[r2SCAN+rVV10] Cs3BiCl6 (C2/c): m_e*[010] = 0.69 m0, m_e* along c = 1.0 m0, electron effective mass perpendicular to the bc plane = 13 m0
[DFT-r2SCAN] LiNdTi2O6 (Pmc21): m_e*[010] = 2.8 m0, m_e* along c = 3.2 m0, electron effective mass m_e* along the a direction = 6.4 m0